Within DFT-LDA, HgMg2Zn2SeTe4 (Cm, No. 8) (remark: doubtful: it includes the strain energy of another functional's geometry) is found to have a formation energy referenced to the R3m phases of HgZn4SeTe4 and HgMg4SeTe4 of 6.324 meV atom⁻¹.